Task: estimate the r2SCAN+D3(BJ)-ATM result for HgSr2F6 in Immm.
Answer: average electron effective mass 0.72 m_e

Q: What does DFT-PBEsol give for ZnCd3S2Te2 in Fmm2?
A: The average electron effective mass is 0.07 m_e.

Task: estimate the TM result for Hg3S2Se in C2/c.
Answer: average electron effective mass 0.34 m_e

Task: estimate the HISS result for Na2AgBi in Cmcm.
Answer: average electron effective mass 0.17 m_e

Q: What does DFT (r2SCAN) give for ScInAlN3 in P3m1?
A: The average electron effective mass is 0.57 m_e.

Task: estimate the optB88-vdW result for AgK5O2Po in P4/mmm.
Answer: average electron effective mass 0.47 m_e

Task: estimate the hybrid DFT (HSE06) result for GaIn4BP6 in C222.
Answer: average electron effective mass 0.14 m_e

Q: What does DFT-PBEsol give for ordered Mg0.2Cd0.4Hg0.4S in R3m?
A: The average electron effective mass is 0.07 m_e.

Q: What does HISS+SOC give for ordered CuInS0.5Se1.5 in C2?
A: The average electron effective mass is 0.13 m_e.

Q: What does PBEsol+D3(BJ) give for LiKGeF6 in P312?
A: The average electron effective mass is 0.82 m_e.

Task: estimate the DFT (r2SCAN) result for HfSn3S7Se in R3m.
Answer: average electron effective mass 0.42 m_e

Task: estimate the DFT (r2SCAN) result for Cd4BeSSe4 in R3m.
Answer: average electron effective mass 0.13 m_e

Q: What does DFT (r2SCAN) give for ordered Cs0.5Li0.5AgTe in P-3m1?
A: The average electron effective mass is 0.15 m_e.

Task: estimate the DFT (LDA) result for ZnCd6S2Se5 in R3m.
Answer: average electron effective mass 0.06 m_e

Task: estimate the vdW-DF-cx result for ordered In0.4Al0.6As0.6P0.4 in Imm2.
Answer: average electron effective mass 0.13 m_e

Q: What does mBEEF give for ordered KLiSe0.5Te0.5 in P4mm?
A: The average electron effective mass is 0.33 m_e.